{"compound": "luzonite-type Ga0.75Al0.25As", "system": "substitutional niobium on the aluminum site, atomically ordered alloy", "method": "hybrid DFT (HSE06)", "nearest-neighbor Nb-As distance (charge state +1) [Å]": 2.51, "Nb off-site displacement, q = +1 [Å]": 0.02, "nearest-neighbor Nb-As distance (charge state 0) [Å]": 2.53, "Nb off-site displacement, q = 0 [Å]": 0.01}
{"compound": "ZnInGaO4", "space_group": "R3m", "system": "Au on In's site, ordered model, neutral", "method": "DFT (PBEsol)", "remark": "its small supercell probably lowers the symmetry", "on-site IFC of Au (softest axis) [eV/Å²]": 13.0, "intermediate principal value of the onsite force-constant tensor Φii of the gold atom [eV/Å²]": 31.5, "on-site spring constant k_max of gold in the direction of greatest stiffness [eV/Å²]": 34.3}